| formula | space group | method | interband contribution to ε2 at 3 eV | interband contribution to ε2 at 5 eV |
|---|---|---|---|---|
| monoclinic SrMg11Rh | C2/m | r2SCAN meta-GGA | 6.7 | 1.8 |